Simulation summary

formula, system, functional, remark, magnitude of the difference between its faces' vacuum levels [eV], "change in ionisation energy from the bare film (from the bulk band edge, mean of both faces) [eV]"
unsupported 5-cation-layer HfO2 (101) slab cleaved from the tetragonal P42/nmc phase, "hkl in the 3.6 × 3.6 × 5.2 Å cell setting, 4 HF/45 Å² adsorbed on each face", r²SCAN+rVV10, not checked against measurements; it may have no barrier to the lower form; sensitive to the arrangement of H; only metastable, 0.06, -1.04